Compound & Space group & System & Theory & Remark & Result \\
\hline
appearance of F⁺ from gaseous MoFCl under electron impact (co-products: MoCl + 2 e⁻) & - & - & PBE0-D3(BJ)//ωB97X-D3(BJ) & not checked against measurements & thermochemical threshold energy at 0 K 22.39 eV \\
reaction [NbO(OH)3(H2O)2] + C2H4O2 ⇌ [NbO(C2H3O2)(OH)2(H2O)] + 2 H2O in aqueous solution & - & ligand, in any protonation state: acetate & ωB97M-V/SMD//B3LYP-D4 with 12 explicit outer waters & not checked against measurements, and ωB97M-V/SMD's mean absolute error on binding constants is 1.8 log units & log10 of the equilibrium constant at 25 °C 0.4; standard Gibbs energy of reaction at 25 °C -2.4 kJ/mol \\
HfZrO4 & Pc & La on Zr's site, polar orthorhombic phase, Hf and Zr in alternate (001) planes, charge 0, spin 1/2, about C1 symmetry & PBEsol on HSE06 geometries & a lower, rearranged state exists & net spin on all the Hf atoms 0.00 electrons; net spin on all the La atoms 0.04 electrons; net spin on all the O atoms 0.98 electrons; net spin on all the Zr atoms -0.01 electrons \\
layered hexagonal (held flat) Al0.75Sc0.25N with B on 8.33% of the cation sites & - & clamped to the wurtzite phase's (0001) plane at 0% biaxial strain, one quasi-random Al32Sc12B4N48 cell & HSE06 on r2SCAN+rVV10 geometries & not checked against measurements & highest filled level relative to the wurtzite film's (aligned at the anions) 0.24 eV; lowest empty level relative to the wurtzite film's (aligned at the anions) -0.16 eV \\
NiAl & Pm$\bar{3}$m & step along [010] on the Al-ended (100) surface, unreconstructed, one layer high & RPBE on rescaled PBEsol geometries & not checked against measurements; not converged with the slab's thickness or the k-mesh; the unreconstructed terrace may be unstable against steps; fitted to a few narrow terraces & step-step repulsion coefficient A (in an energy per length of A/w² for terraces of width w) 653 meV Å \\
LuRuGe & Pnma & r2SCAN structure, axes b < a < c & HSE06 + Boltzmann transport with a constant mean free path & not checked against measurements & transverse orbital magnetoresistance Δρ/ρ (averaged over three axes, with field times mean free path at 100 T nm) 1.4 %; transverse orbital magnetoresistance Δρ/ρ (averaged over three axes, with field times mean free path at 1000 T nm) 43 %; longitudinal orbital magnetoresistance Δρ/ρ (averaged over three axes, with field times mean free path at 100 T nm) 0.72 %; longitudinal orbital magnetoresistance Δρ/ρ (averaged over three axes, with field times mean free path at 1000 T nm) 16 % \\
an isolated pair of neutral Mo and Ru atoms & - & lowest electronic state found & scalar-relativistic r2SCAN & - & highest occupied orbital energy (0.3 Å apart) -4.88 eV; highest occupied orbital energy (0.35 Å apart) -3.56 eV; highest occupied orbital energy (0.4 Å apart) -2.57 eV; highest occupied orbital energy (0.45 Å apart) -3.75 eV; highest occupied orbital energy (0.5 Å apart) -4.60 eV; highest occupied orbital energy (0.6 Å apart) -3.83 eV \\
gaseous SbH2(OMe)⁺ & - & doublet, cation of: dihydrido(methoxo)antimony & ωB97X-D3(BJ) & - & zero-point energy 1.510 eV; lowest harmonic wavenumber 113 cm-1; highest harmonic wavenumber 3182 cm-1 \\
surface reaction SiH$_{3}$F_ads → SiH$_{3}$_ads + F_ads on single-crystal Ru(0001) & - & - & rev-vdW-DF2 & this method missed its lab check; it probably has a faster way to split; only an estimate, as no saddle converged; a reactant or product has no intact minimum & energy of the transition state relative to the gas-phase reactant -1.40 eV \\
gaseous CuI2 & - & name: copper diiodide & r2SCAN-D4//ωB97X-D3(BJ) & not checked against measurements; the double hybrid and the other functionals disagree & adiabatic electron affinity 3.56 eV \\
Al$_{6}$Re & Cmcm & Al vacancy, the 8g Al site & r2SCAN + dilute-defect thermodynamics & not checked against measurements & effective formation energy at low temperature (stoichiometric crystal) 2.27 eV \\
gas-phase dissociation Ta(NtBu)(NEt2)2⁻ → Ta(NtBu)(NEt2) + NEt2⁻ & - & - & ωB97M-V//ωB97X-D3(BJ) & not checked against measurements & dissociation energy at 0 K 3.80 eV \\